cadmium sulfide in P6$_{3}$mc, no. 186
functional: vdW-DF-C09
conduction-band effective mass: 0.12 mₑ
experiment: CdS (phase not stated): electron mass = 0.2 m_e (isotropic)

C$_{14}$H$_{12}$N$_{2}$Se$_{4}$ in P-1, no. 2, P = 2 GPa
functional: HSE06+D3
conduction-band effective mass: 0.90 mₑ